thermal atomic layer deposition of W on W(110) using W(C6H6)2, O2 and H2, pulsed in that order, doses: 10 Pa for 2 s then 100 Pa for 10 s then 100 Pa for 10 s, with 5 s purges
functional: a mean-field microkinetic model on optB88-vdW//rev-vdW-DF2 (worse than guessing on published processes)
remark: this model missed its lab check; the model has no sink for the precursor's carbon, so any that stays limits growth; saturation is unsure, as dense layers rebuild the surface; self-limited growth, with solid W17O47 favoured
net growth per cycle (GPC) of W at 300 °C: 1.9 atoms/nm²